Formula & Space group & Theory & Result \\
\hline
RbCaBi & P4/nmm & r2SCAN+rVV10 & mean Bader basin volume (Rb) 35.0 Å³; mean Bader basin volume (Ca) 17.3 Å³; mean Bader basin volume (Bi) 72.9 Å³ \\
barium titanium iridium oxide (BaTiIrO₆) & P312, no. 149 & r2SCAN & Curie Weiss temperature -151 K \\